Calculated properties

- (11-20) Al₆CoNi surface [R3m], 6.9 Å film: EAM (force field) surface energy 1.18 J/m2
- Fe₂LiN₃Sr₂ [C2/c], Co at the Fe position, 1 in 8: r2SCAN+rVV10 (remark: doubtful: it includes the strain energy of another functional's geometry) substitution energy 0.44 eV
- Mo₃NbSe₆Te₂ [P3m1], P at the Te position (site 1 of 2), 1 in 8: HSE06 (remark: doubtful: it includes the strain energy of another functional's geometry) substitution energy 0.65 eV
- AgBr₃Mn [C2/m], neutral Mn-on-Ag antisite defect, 30-atom cell, from the pure elements: MS0 (remark: doubtful: it includes the strain energy of another functional's geometry) formation energy 0.45 eV
- AgTlSn2Cl6 [P1], neutral Sn vacancy (6-fold site), 30-atom cell, from the pure elements: PBEsol formation energy 1.54 eV
- AuCuIn4 [P4/mmm]: PBEsol density of states within about 0.4 eV of the Fermi level 0.349 states/eV per atom
- Au₂BiPd₂, film, in (100) orientation,, about 14 Å thick (on the ordered crystal's own axes), with Ag for the outermost Au: r2SCAN work function 4.43 eV
- Cs₂I₃K [P-3m1]: PBEsol hole mass (harmonic mean over directions) 1.254 m_e, shear modulus (Hill average) 4.86 GPa, Young's modulus (Hill average) 12.64 GPa, elastic constant C11 16.45 GPa, elastic constant C12 5.94 GPa
- Al3InN4 [Pm-3m]: rSCAN volume 9.5 Å³/atom
- Ca₃O₄Sr [Pm-3m], Ag at the Sr position, 1 in 4: r2SCAN net spin moment of the cell 1 μB, largest spin moment on one atom 0.347 μB
- FeMn₃P₂ [Pm]: EV93 (remark: doubtful) density of states within about 0.4 eV of the Fermi level 0.721 states/eV per atom, largest spin moment on one atom 3.136 μB
- (100) Al₂BaTe₄ surface [P4/nbm], 12.7 Å film: r2SCAN+D3(BJ) (remark: doubtful: it includes the strain energy of another functional's geometry) surface energy 0.32 J/m2
- Ba₅Cd₆ [P-6m2]: r2SCAN formation energy -0.31 eV/atom
- (010) BRh₂ surface [Pnma], 7.5 Å film: HISS+SOC theoretical band gap 0.00 eV
- Ca₂O₃Y [C2/m]: HISS volume 13.6 Å³/atom
- Ga₃Nb₂Ti [P2/m]: MACE-MPA-0 (machine-learned potential) volume 16.2 Å³/atom
- Hf2TiSe6 [P-31m], sheet, 2 layers: HSE06+D3 theoretical smallest direct gap 1.420 eV
- nickel diselenide, free-standing 2D crystal: r2SCAN ionization potential 5.19 eV
- AsLa₂Se [I4₁/amd], Sb at the As position, 1 in 8: r2SCAN substitution energy 0.91 eV
- Sn₂TmZn [P4/nmm]: PBEsol+SOC magnetic moment 0.27 μB/atom
- C₂TeY₄ [P2₁/m], neutral C vacancy, 28-atom cell, from the pure elements: PBEsol formation energy 0.93 eV
- (110) La₂MgO₄ surface [Cmce], 5.0 Å film: LAK (remark: doubtful: it includes the strain energy of another functional's geometry) surface energy 1.24 J/m2
- (10-11) PtRh surface [R-3m], 9.4 Å film: HSE06 theoretical band gap 0.00 eV
- FGeSr [R-3m]: PBEsol volume 20.5 Å³/atom
- La2Zn5Sn [P21/m], neutral La interstitial, 32-atom cell: HSE06 density of states within about 0.4 eV of the Fermi level 0.359 states/eV per atom
- Ca2Pt3CuAl4 [P-4m2]: HSE12 density of states within about 0.4 eV of the Fermi level 0.378 states/eV per atom
- (10-10) CaScSe₂ surface [R-3m], 4.5 Å film: r2SCAN mean distance to the nearest neighbour 2.769 Å, distance between the film's outermost nuclei 3.471 Å, shortest distance between two atoms 2.663 Å
- S₂Se₂VZr [P2/m]: rev-vdW-DF2 magnetic moment 0.17 μB/atom
- Li2RuBr6 [P-31m]: SCAN+rVV10 magnetic moment 0.22 μB/atom
- Ga₅InS₆ [P3m1], Ge at the In position, 1 in 4: HSE06+D3(BJ) (remark: doubtful) theoretical widest gap near the Fermi level 1.096 eV, net spin moment of the cell 0.500 μB, largest spin moment on one atom 0.103 μB
- Sc2Ir6B [Fm-3m], Nb substituting for Sc, 1 in 8: N12 substitution energy 0.13 eV
- InGaTe2 [P-3m1]: PET-OMAD-S (machine-learned potential) (remark: doubtful: it includes the strain energy of another functional's geometry) formation energy -0.27 eV/atom